With HSE06 hybrid DFT, we obtain for the (001) facet of YAgS₂ in #113 (4.1 Å slab) a γ_surf of 0.35 J/m².
With r2SCAN meta-GGA, we obtain for the point defect Zr_Nb in Ti₃NbAl₂C₂ in #156 (1/4 substitution) a DOS within ~0.4 eV of EF of 0.374 states/eV per atom.
Calculations on TaW₄Ir₅ in #123 with PET-OMat-S (machine-learned potential) yield a compression modulus of 310 GPa.
Calculations on the point defect V_Al[0] in La₃AgAl₃Ge₂ in #157 (vs. pure elements, 27 atoms/cell) with r2SCAN+D3(BJ)-ATM+SOC (remark: doubtful: it includes the strain energy of another functional's geometry) yield a formation enthalpy of 1.00 eV.
With HSE06 hybrid DFT, we obtain for CsMgH₃ in #166 (remark: doubtful: it includes the strain energy of another functional's geometry) a ΔHf of -0.27 eV per atom.
With r2SCAN meta-GGA, we obtain for the (010) surface of InBi in Pmmn (8.5 Å film) a DOS within ~0.2 eV of EF of 0.608 states/eV per atom.
With DFT (PBEsol), we obtain for the (100) facet of Mg₄Rh₃Cu in #139 (6.6 Å slab) a γ_surf of 1.62 J/m².
With MS0, we obtain for the (110) facet of RuB₂ in #59 (4.9 Å slab) (remark: doubtful: it includes the strain energy of another functional's geometry) a γ_surf of 2.29 J/m².
With HSE06 hybrid DFT, we obtain for La3Ni2Au2 in P-1 a calculated bandgap energy of 0.00 eV.
With r2SCAN meta-GGA, we obtain for the point defect Re_Zn in β-ZnMoO₄ (1/4 substitution) a unit-cell parameter a of 4.643 angstrom, a unit cell dimension b of 5.679 angstrom, a unit cell dimension c of 4.978 angstrom, a mean distance between the dopant and its 6 nearest neighbours of 1.996 angstrom and a relative change in mean atomic volume of 0.410 %.
Calculations on the (100) surface of avogadrite (KBF4) in Pnma (4.3 Å film) with HSE06 hybrid DFT yield a calculated minimum direct band gap of 9.526 eV.
Calculations on Si substituting for Al in Ca2AlGeP in P-1 (1 in 6) with HSE06 hybrid DFT yield a calculated E_LUMO − E_HOMO of 0.000 eV.
Calculations on the (100) facet of UNi₂As₂ in #129 (6.2 Å slab) with r2SCAN meta-GGA yield a DOS within ~0.2 eV of EF of 0.822 states/eV per atom, a degree of spin polarisation around EF of 44.18 % and a largest single-site spin moment (m_max) of 2.594 μB.
Calculations on the point defect Cd_Al (next to 1 Al) in Ca₅Al₄ in #12 (1/16 substitution) with DFT-LDA yield a DOS within ~0.4 eV of EF of 0.766 states/eV per atom.
Calculations on the point defect V_Si[0] in PtPdSi in #62 (supercell size: 24 atoms) with r2SCAN meta-GGA yield a DOS within ~0.4 eV of EF of 0.315 states/eV per atom.
Calculations on Y₁₆Sc₃Al₅O₃₆ in #1 with DFT (PBEsol) yield a CBM effective mass of 0.56 m0.
Calculations on a neutral P-on-V antisite (8-fold site) in V5P3 in P63/mcm (32-atom cell) with HSE06 hybrid DFT yield a DOS within ~0.4 eV of EF of 0.550 states/eV per atom.
With HSE06 hybrid DFT, we obtain for Fe₂Co₃Si₃ in #38 a calculated bandgap energy of 0.00 eV.
Calculations on B substituting for C (next to 3 Nb and 3 W) in Ta3Nb3W2C4 in P3m1 (1 in 16) with HSE06 hybrid DFT yield a substitution energy of 0.08 eV.
With GAM, we obtain for the point defect W_Ta in Ta₄CuGa in #124 (1/16 substitution) a DOS within ~0.4 eV of EF of 0.729 states/eV per atom.
With MACE-MPA-0 (machine-learned potential), we obtain for Ti₃Mo₂ in #166 a ΔHf of -0.11 eV per atom.
With rVV10, we obtain for a two-dimensional structure of WMo₄Se₁₀ in #8 (layer count 2) (remark: doubtful) an electron affinity (EA) of 4.09 eV.
With rVV10, we obtain for the point defect V_S[0] (site 4 of 4) in TaNb₂MoS₈ in #187 (vs. pure elements, 48 atoms/cell) a formation enthalpy of 2.72 eV.
Calculations on Ti₆Fe₃CoZn₂ in #107 with DFT (PBEsol) (remark: doubtful: the cell and its end members may not have kept one structure) yield an excess enthalpy over a mechanical mixture of P4/mmm Ti₃Fe₂Zn and P4/mmm Ti₃Co₂Zn of 1.012 meV atom⁻¹.